| crystal | symmetry | case | method | remark | defect formation energy [eV] |
|---|---|---|---|---|---|
| As₅Sc₆Se | C2/m, #12 | Se_As[0] (site 3 of 3), 36-atom cell, from the pure elements | optB88-vdW | doubtful: it includes the strain energy of another functional's geometry | -0.69 |
| AlCa₃Na₃P₄ | P6₃mc, #186 | V_Ca[0], 44-atom cell, from the pure elements | r²SCAN+rVV10 | doubtful: it includes the strain energy of another functional's geometry | 4.76 |
| Au₈Ge | I4/mmm, #139 | Ge_Au[0] (next to 10 Au and 2 Ge), 27-atom cell, Ge-rich | PET-OMat-S (machine-learned potential) | - | 0.22 |
| Ta2NbIr | P42/mmc | neutral Ir vacancy, 32-atom cell, from the pure elements | SevenNet-l3i5 (machine-learned potential) | - | 4.00 |
| ordered Zr₀.₅Ti₀.₅Sb | P2₁, #4 | Tiᵢ[0], 32-atom cell, from the pure elements | GGA-PBEsol | - | 2.89 |
| HNi₂ | P3̄m1, #164 | Cᵢ[0], 27-atom cell, Ni-rich | LDA | doubtful: it includes the strain energy of another functional's geometry | -0.15 |
| Cl₇Mo₂O₂Tl | P1̄, #2 | V_O[0] (site 1 of 2), 24-atom cell, from the pure elements | TM | doubtful: it includes the strain energy of another functional's geometry | 4.01 |
| Cl₆HgMnRb₂ | R3̄, #148 | V_Rb[0], 30-atom cell, from the pure elements | MACE-MPA-0 (machine-learned potential) | not the ground state | 3.75 |